Computed values

According to DFT-r2SCAN, MgIn7La4Pt2Li2 (#1) ((001) biaxial strain, ε = -0.5%) has a maximum distance from Li to its first-shell neighbors of 3.392 Å and a strain component in the direction normal to (001) of 0.418 %.
At the DFT-PBEsol level, Li2NiBr5 (lithium nickel bromide) (#8) ((010) biaxial strain, ε = -1.6%) shows a maximum distance from Li to its first-shell neighbors of 2.727 Å and a strain component in the direction normal to (010) of 2.256 %.
At the DFT-r2SCAN level, LiScTaCoCu2Al3 (#6) ((001) biaxial strain, ε = +1.6%) shows a maximum distance from Li to its first-shell neighbors of 3.039 Å and a strain component in the direction normal to (001) of -1.621 %.
According to DFT-r2SCAN, Li4CdN2 (lithium cadmium nitride) (#12) ((0001) biaxial strain, ε = -1.2%) has a maximum distance from Li to its first-shell neighbors of 2.453 Å and a strain component in the direction normal to (0001) of 0.285 %.
At the DFT-HSE06 level, Li9BiSb2 (lithium bismuth antimonide) (#71) ((001) biaxial strain, ε = +0.75%) shows a maximum distance from Li to its first-shell neighbors of 3.386 Å and a strain component in the direction normal to (001) of -0.118 %.